First-principles data

At the LDA on r²SCAN geometries level, the APB on (110) in cubic RuGa [Pm-3m, #221] (with a shift of 1/2[1-11], after sliding sideways from the ideal structure) (remark: the same calculation in r2SCAN missed its lab check) shows a fault energy per unit area of 336 mJ/m². According to r²SCAN+rVV10, monoclinic HfO2, space group P21/c, doped with erbium (6.25% of cation sites) and containing 1.56% compensating oxygen vacancies (clamped to the polar phase's (111) plane at -2% biaxial strain, in its own lowest orientation, one quasi-random Hf30Er2O63 cell) (remark: the monoclinic phase is strongly distorted) has a mean Born dynamical charge of Er of 3.88 e, a mean Born dynamical charge of Hf of 5.14 e and a mean Born dynamical charge of O of -2.57 e. According to r²SCAN+rVV10//rev-vdW-DF2, HCN* → CN* + H* on the Si-terminated NiSi2(111) surface (remark: not checked against measurements) has a reaction energy with each species adsorbed separately of -0.26 eV. At the r²SCAN-D4//PBE0-D3(BJ) level, the gas-phase reaction GaH2(OH) → GaH + H2O (remark: not checked against measurements) shows an enthalpy of activation, ΔH‡, at T = 298 K for one step of 226.7 kJ/mol. According to r²SCAN+rVV10, a surface O atom (bonded to H, and to S of the adsorbate; accepting an H bond from O, donating an H bond to O; 0.5 Å above the adsorbate-free surface's top heavy atom) beside reacted atomic S (turned into HOS (with OH from the slab, on Si)) on α-cristobalite SiO2(101) with 4.9 single silanols per nm² (coverage 0.61 per nm²) (remark: other products may be lower) has an O–H bond length of 0.98 angstrom, an O–S bond length to the adsorbate of 1.69 angstrom, a H···A hydrogen-bond length (accepted from O) of 1.80 angstrom and a donated H-bond length (H···O) of 1.81 angstrom. At the harmonic transition-state theory on optB88-vdW//rev-vdW-DF2 level, CH3CHOH(a) → CH3CHO(a) + H(a) on the Ru(0001) facet (remark: the same calculation in rev-vdW-DF2 missed its lab check on barriers) shows a log₁₀ of the forward rate constant kf (s⁻¹) at 200 °C of 7.4, a log₁₀ of the forward rate constant kf (s⁻¹) at 300 °C of 8.4, a log₁₀ of the forward rate constant kf (s⁻¹) at 400 °C of 9.2 and a log10 of the reverse rate constant in s⁻¹ at 300 °C, per site at unit coverages of 2.7. According to ωB97M-V/SMD//B3LYP-D4, the second transition state of Si-O bond breaking during aqueous etching of SiO2 with HF (modeled by the Si(OSiH3)(OH)2-OSiH3 cluster) (no further explicit waters, etchant at 1 mol/L, associative path; at this point: Si-O breaks and H transfer) has a Wiberg bond index of the Si–O bond to the leaving group of 0.40, a q_IAO(central Si) of 1.96 e and a charge of the departing O atom in the intrinsic atomic orbital basis of -0.96 e. At the PBE0-D3(BJ)//ωB97X-D3(BJ) level, the gas-phase dissociative ionization e⁻ + Al(NMe2)3 → Al(NMe2)2 + NMe2⁺ + 2 e⁻ (remark: not checked against measurements; a ground state's spin is unsure; the ion is taken intact, though it has a lower isomer) shows a thermochemical threshold at 0 K of 12.43 eV. According to HSE, a Zn atom occupying an Y lattice site in cubic yttrium oxide (on the 24d site with 6 O neighbours at a mean 2.28 Å) (remark: the host's gap may be too narrow; not checked against measurements) has a (2+/+) defect level above the top of the valence band of 0.90 eV, a (2+/+) defect level below the bottom of the conduction band of 4.75 eV, a (+/-) defect level above the top of the valence band of 1.18 eV and a (+/-) defect level below the bottom of the conduction band of 4.47 eV. According to r²SCAN+rVV10 on rescaled r²SCAN geometries, interstitial Cl in cubic rhodium [Fm-3m, #225] (under 1 bar of Cl2, if no compound forms) (remark: not checked against measurements; the small cell strains the interstitial, raising its energy) has a log₁₀ solubility of Cl (Cl/host atomic ratio) at 100 °C of -76.6, a log₁₀ solubility of Cl (Cl/host atomic ratio) at 400 °C of -44.7 and a log₁₀ solubility of Cl (Cl/host atomic ratio) at 800 °C of -29.9. At the rev-vdW-DF2 level, R-stacked 2L-MoSe2 halfway along the sliding coordinate connecting the AbA BcB and AbA CaC states (under a vertical pressure of 1 GPa, sites lettered from the bottom, anions in capitals) (remark: not checked against measurements; sensitive to the choice of valence shells) shows a generalised stacking-fault enthalpy measured from the AbA BcB registry of 24.30 meV per unit cell and an interlayer distance between facing atomic planes of 3.152 angstrom. At the HSE06 ΔSCF on r²SCAN geometries level, a Cl atom occupying a C lattice site adjacent to interstitial F in 4H-silicon carbide (4H polytype, charge 0, on the C site with 4 Si at 1.88 to 1.90 Å, atom: Cl with 3 Si at 2.06 to 2.47 Å and 1 F at 2.19 Å, part of the defect) (remark: such values missed their lab check, which had only other elements) shows a Cl 2p core-level shift with respect to Cl_C in the +3 charge state of -2.20 eV. According to transition-state theory on r²SCAN+rVV10, the reaction [C5H7O2]* + Zr(NMe2)4 → NMe2* + [C5H7O2]Zr(NMe2)3* (Zr(NMe2)4 = tetrakis(dimethylamido)zirconium) at a full inhibitor layer of acetylacetone (enol) (bound by Hacac → C5H7O2* + ½ H2; 2.7 per nm²) on bare Cu(111) (1.48 nm² cell, gas at 10 Pa) (remark: not checked against measurements; a product has no bond to the surface, and might desorb; from a constrained structure, not a true saddle; with estimated vibrations) has a log10 of the backward rate constant (s⁻¹) at 250 °C of -1.3. According to ωB97M-V//ωB97X-D3(BJ), the EI fragmentation ZrBr + e⁻ → Br⁺ + Zr + 2e⁻ in the gas phase (remark: not checked against measurements; includes a large, rough spin-orbit shift; a ground state's spin is unsure; an atom's spin-orbit lowering may be too small) has a thermochemical threshold at 0 K of 15.61 eV. At the GGA-PBEsol level, La,Ge-codoped m-HfO2 (P21/c), 12.5% La and 6.25% Ge per cation site, compensating V_O on 3.12% of O sites (stress-free, one quasi-random Hf26La4Ge2O62 cell) (remark: not checked against measurements; the monoclinic phase is strongly distorted) shows a short lattice constant of the pseudocubic cell of 5.150 angstrom, an intermediate pseudocubic lattice constant of 5.171 angstrom and a maximum pseudocubic lattice parameter of 5.346 angstrom. At the r²SCAN+rVV10 level, initially bare wurtzite ZnO (10-10) (0.7 nm⁻² O → S) (1.34 nm² cell) (remark: from a provisional projection) shows an initial-state average ICOHP of the back bonds to O left unbroken, for surface Zn that gains 1 added S neighbors of -2.03 eV and a mean ICOHP per intact Zn–O back bond in the modified surface, surface Zn carrying 1 added S of -2.01 eV. At the rev-vdW-DF2 level, the loss of one Br atom from adsorbed MoBr4 to the Mo(110) surface, leaving MoBr3* and Br*, at a nitrogen precoverage of 8.0 atoms per nm² (1.12 nm² cell) (remark: this method missed its lab check on clean surfaces' barriers; the layer rearranges into a higher form than its reference, and a lower one may exist; an adsorbed state may be short-lived; it may split as it lands; the saddle has no imaginary mode on a rigid slab) shows an Ea from the adsorbed reactant of 0.48 eV. At the GGA-PBEsol level, cleavage through a sheet of interstitial H in the (0001) plane of Co [P63/mmc] (38.25 H per nm² or 2 per primitive cell of the plane, neutral cell, cut between atomic planes 1.98 Å apart) shows a max. atomic magnetic moment (rigid opening displacement δ = 0.25 Å) of 1.65 μ_B, a max. atomic magnetic moment (rigid opening displacement δ = 0.45 Å) of 1.65 μ_B, a max. atomic magnetic moment (rigid opening displacement δ = 0.65 Å) of 1.65 μ_B, a max. atomic magnetic moment (rigid opening displacement δ = 0.9 Å) of 1.65 μ_B, a max. atomic magnetic moment (rigid opening displacement δ = 1.4 Å) of 1.64 μ_B and a max. atomic magnetic moment (rigid opening displacement δ = 2.2 Å) of 1.65 μ_B. At the r²SCAN+rVV10//rev-vdW-DF2 level, CH3C(C)CH2_ads on iridium (111) (remark: the same calculation in rev-vdW-DF2 missed its lab check) shows an E_f (vs. CH4(g), H2(g)) of 2.89 eV. At the DD-r²SCAN level, interstitial Co in α-alumina (net spin 2 μB at charge +1 and 1 μB at charge 0) (remark: one charge is never the lowest (negative U)) shows a (+/0) defect level above the top of the valence band of 9.13 eV and a (+/0) defect level below the bottom of the conduction band of 1.02 eV. At the ωB97X-D3(BJ) level, gaseous SnH2(OMe)⁺ (singlet, cation of: dihydrido(methoxo)tin) shows a zero-point vibrational energy (ZPVE) of 1.510 eV, a lowest harmonic wavenumber ν̃_min of 107 cm^-1 and a highest harmonic vibrational frequency of 3188 cm^-1. At the rev-vdW-DF2 level, substitutional Mg on one Si site 1.5 Å below the Si-terminated IrSi(011) surface (axes b < a < c) (remark: this method missed its lab check on pure metals; reference state: a whole plane shifted sideways, so it may depend on the slab's size) shows a ΔE_seg (this site minus the equivalent site at 4.5 Å depth) of 0.09 eV. According to scalar-relativistic r²SCAN, the O–Ca pair (neutral atoms, isolated) (lowest electronic state found, relative to the separate atoms) (remark: not checked against measurements) has a pair interaction energy at an interatomic distance of 0.1 Å of 11712.2 eV, a pair interaction energy at an interatomic distance of 0.125 Å of 8215.8 eV, a pair interaction energy at an interatomic distance of 0.15 Å of 6049.5 eV, a pair interaction energy at an interatomic distance of 0.2 Å of 3551.5 eV, a pair interaction energy at an interatomic distance of 0.25 Å of 2226.8 eV and a pair interaction energy at an interatomic distance of 0.3 Å of 1476.0 eV. At the r²SCAN+rVV10 level, the 180° (110) domain wall of tetragonal BaTiO3 (at -0.5% biaxial strain across the polar axis) (remark: not checked against measurements; the cell's two walls may interact) shows a γDW of 12.7 mJ/m², a DW migration barrier (whole wall, one step) of 27.8 mJ/m² and a lattice depinning field of the domain wall moving as a whole, 0 K of 3.0 MV/cm.